When Ga substituting for N in SiN2 (Pa-3) (1 in 32) is calculated with N12, the net spin moment of the cell is 2 μB and the largest spin moment on one atom is 0.576 μB.
When Si_P in ε-oxovanadium(V) phosphate (Cc, monoclinic) (1 in 4) is calculated with BLYP+U, the net spin moment of the cell is 0.998 μB and the largest spin moment on one atom is 0.099 μB.